{"formula": "NaGaTeSe", "sg": "Cc", "xc": "r2SCAN+rVV10", "theoretical lowest direct energy gap with spin–orbit effects [eV]": 2.10}
{"formula": "Ca₂Mn₂N₃", "sg": "C2/m", "xc": "DFT-r2SCAN", "mean Ca Bader volume [Å3]": 12.6, "mean Mn Bader volume [Å3]": 12.2, "mean N Bader volume [Å3]": 14.5}
{"formula": "Cs₂Ac₂PuO₆", "sg": "C2/m", "xc": "r2SCAN shifted to the HSE06 gap", "589 nm index of refraction with vibration direction nearly normal to (001)": 1.76, "index of refraction along b at a wavelength of 589 nm": 1.86, "refractive index for 589 nm light polarised at an angle of 8° to the a-axis": 1.87}
{"formula": "HfAgIn₂", "sg": "P4/mmm", "xc": "DFT-r2SCAN", "unscreened plasma energy of the conduction electrons [eV]": 4.89, "minimum unscreened plasma energy over polarizations [eV]": 4.69, "lowest bulk plasmon energy [eV]": 12.73, "fraction of incident sunlight absorbed by an opaque specimen [%]": 42, "luminous transmittance of a 10 nm thick film [%]": 17, "hyperbolic bandwidth [eV]": 0.00}
{"formula": "Sr₂CaTi₃O₉", "sg": "Fmm2", "xc": "DFT-r2SCAN", "hole mass parallel to the c-axis [m_0]": 1.2, "hole eff. mass (a direction) [m_0]": 2.8, "m_h* (∥ b) [m_0]": 3.4}
{"formula": "Mg₃HgO₄", "sg": "Cmmm", "xc": "DFT-r2SCAN", "m_e*[100] [m_0]": 0.25, "m_e*[010] [m_0]": 0.27, "electron m* (∥ c) [m_0]": 0.30}
{"formula": "ScTiP₂", "sg": "R-3m", "xc": "DFT-r2SCAN", "number of electrons in occupied 3d states per Sc atom": 1.9, "number of electrons in occupied 3d states per Ti atom": 2.9, "centre of gravity of the occupied Ti 3d states with respect to the Fermi energy [eV]": -2.94, "number of electrons in occupied 3p states per P atom": 4.0, "centre of gravity of the occupied P 3p states with respect to the Fermi energy [eV]": -3.61}
{"formula": "La₃GaSb", "sg": "P2₁/m", "xc": "r2SCAN+rVV10", "number of electrons in occupied 4p states per Ga atom": 2.2, "centre of gravity of the occupied Ga 4p states with respect to the Fermi energy [eV]": -1.43, "number of electrons in occupied 5s states per Sb atom": 1.5, "centre of gravity of the occupied Sb 5s states with respect to the Fermi energy [eV]": -9.17, "number of electrons in occupied 5p states per Sb atom": 3.6, "centre of gravity of the occupied Sb 5p states with respect to the Fermi energy [eV]": -2.49}
{"formula": "LiTl3Pa2Se6", "sg": "C2/m", "xc": "r2SCAN+rVV10 shifted to the HSE06 gap", "refractive index in the long-wavelength limit": 2.54, "electronic dielectric constant": 6.47, "n(589 nm)": 2.73, "double refraction at long wavelengths": 0.120, "optical anisotropy Δn (589 nm)": 0.134, "direct absorption onset at α = 1 μm⁻¹ [eV]": 2.29}
{"formula": "PdTeSe", "sg": "Pmn2₁", "xc": "DFT-r2SCAN", "mean Pd Bader volume [Å3]": 18.3, "mean Te Bader volume [Å3]": 27.1, "mean Se Bader volume [Å3]": 24.7}
{"formula": "Sr4Ru6O18Cl", "sg": "I23", "xc": "DFT-r2SCAN", "nearest-neighbour bond length d(Ru–O) [Å]": 1.94, "nearest-neighbour bond length d(Sr–O) [Å]": 2.56, "nearest-neighbour bond length d(Sr–Cl) [Å]": 2.97}
{"formula": "Gd2Pt4ZnSi3", "sg": "P-4m2", "xc": "DFT-r2SCAN", "partial DOS of Gd 5d states at E_F per eV and Gd atom": 0.65, "partial DOS of Gd 4f states at E_F per eV and Gd atom": 0.038, "partial DOS of Pt 5d states at E_F per eV and Pt atom": 0.31, "partial DOS of Zn 3d states at E_F per eV and Zn atom": 0.014, "partial DOS of Si 3p states at E_F per eV and Si atom": 0.33}